- theta-Al2O3, Vac_O–Vac_O center, q = +1, S = 1/2, 3-fold and 3-fold coordinated O sites with mean Al–O distances of 1.83 and 1.79 Å, approximate C1 symmetry: HSE (remark: this charge is never the stable one) spin population summed over all Al atoms 0.72 electrons, spin population summed over all O atoms 0.28 electrons